{"formula": "NbCo2Pt", "sg": "I4/mmm", "case": "double counting: fixed, kelvin: 600", "xc": "PBEsol+DMFT at 600 K with a fixed double counting, paramagnetic", "DMFT gap in the paramagnetic phase [eV]": 0.0, "m*/m_band (DMFT)": 2.1, "DMFT Sommerfeld coefficient per mole of formula units [mJ/(mol K²)]": 42.4, "largest long-lived local moment along one axis in paramagnetic DMFT [μ_B]": 0.7, "max. local √⟨m_z²⟩ (DMFT) [μ_B]": 1.74}
{"formula": "CoPtO4", "sg": "P2/m", "case": "double counting: fixed, kelvin: 600", "xc": "PBEsol+DMFT at 600 K with a fixed double counting, paramagnetic", "DMFT gap in the paramagnetic phase [eV]": 0.0, "m*/m_band (DMFT)": 1.5, "DMFT Sommerfeld coefficient per mole of formula units [mJ/(mol K²)]": 17.1, "largest long-lived local moment along one axis in paramagnetic DMFT [μ_B]": 0.5, "max. local √⟨m_z²⟩ (DMFT) [μ_B]": 1.38}
{"formula": "CaCu3Ir4O12", "sg": "Im-3", "case": "double counting: fixed, kelvin: 600", "xc": "PBEsol+DMFT at 600 K with a fixed double counting, paramagnetic", "DMFT gap in the paramagnetic phase [eV]": 0.0, "m*/m_band (DMFT)": 1.3, "DMFT Sommerfeld coefficient per mole of formula units [mJ/(mol K²)]": 32.1, "largest long-lived local moment along one axis in paramagnetic DMFT [μ_B]": 0.4, "max. local √⟨m_z²⟩ (DMFT) [μ_B]": 0.84}
{"formula": "CoSbTe", "sg": "Pmn21", "case": "double counting: fixed, kelvin: 600", "xc": "PBEsol+DMFT at 600 K with a fixed double counting, paramagnetic", "DMFT gap in the paramagnetic phase [eV]": 0.0, "m*/m_band (DMFT)": 1.2, "DMFT Sommerfeld coefficient per mole of formula units [mJ/(mol K²)]": 2.5, "largest long-lived local moment along one axis in paramagnetic DMFT [μ_B]": 0.1, "max. local √⟨m_z²⟩ (DMFT) [μ_B]": 1.37}